First-principles data

1. dissociative ionization of gaseous BOF into BO + F⁺ + 2 e⁻ by electron impact: PBE0-D3(BJ)//ωB97X-D3(BJ) (remark: not checked against measurements) minimum energy thermochemically required for the reaction at 0 K 24.23 eV